Calculated properties

Formula; Symmetry; Method; Remark; Conduction-band effective mass [mₑ]
Mg₃ZnHg₂O₆; Pm; DFT (r2SCAN); doubtful; 0.39
NaAg₃HfSe₄; P-43m; DFT-PBEsol; -; 0.24
MgLa₂ZrO₆; R-3; DFT (r2SCAN); -; 2.19
CaB₂ZrO₆; R-3c; SCAN+rVV10; -; 1.99
YSc₃O₈; Cm; DFT (r2SCAN); -; 1.57
LiInO2; P3m1; DFT (r2SCAN); -; 0.35
Na₄GaI₅; I4/m; DFT-PBEsol; -; 0.35
HfSn2S5Se; P3m1; DFT (LDA); -; 0.46
LiLuS₂; I4₁/amd; DFT (LDA); -; 0.32
Mg₂CdHg₄S₇; R3m; DFT (r2SCAN); -; 0.09
Rb4TlBr5; I4; hybrid DFT (HSE06); -; 0.62
InAl₂SbAs₂; Cm; MN15-L; doubtful; 0.34
Ga₃AlBAs₅; R3m; DFT (r2SCAN); doubtful: the gap is so narrow that the bands may be inverted; 0.09
Ba4Cl3FAt4; I-42m; r²SCAN+rVV10+SOC; -; 0.49
B₃NP₂; Imm2; DFT (LDA); -; 0.39
TlMgGaCl₆; P312; DFT (r2SCAN); -; 1.23
Na2ThPbSeS3; Pm; DFT (r2SCAN); -; 0.94
Ag₆TaNbS₈; P-4m2; r²SCAN+D3(BJ); -; 1.47
scandium(III) selenide; C2/m; DFT (LDA); doubtful; 0.55
Rb₂Li₂SnO₄; C2/m; DFT (LDA); -; 0.37
In2Al3As5; R3m; DFT (r2SCAN); -; 0.09
LiNaSO₄; I-4; r²SCAN+D3(BJ); -; 0.60
ZrAuAl; F-43m; DFT-PBEsol; -; 0.29
Ga4AsPSb2; I-4; SCAN; -; 0.03
BaSe2S; P-421m; HISS; -; 0.47
Y₃GaAl₂N₆; P3m1; DFT (LDA); -; 0.27
Ba₂AuAs; R-3m; DFT-PBEsol; -; 0.23
Ag₂InGaSSe₃; P1; DFT (r2SCAN); -; 0.10
Cd₂HgZnTe₄; Amm2; hybrid DFT (HSE06); -; 0.08
MgZrIrGa; F-43m; DFT (r2SCAN); -; 1.46
InAl₃As₂SbP; Pm; DFT-PBEsol; -; 0.11
ScInAl₂N₄; Cm; DFT-PBEsol; -; 0.60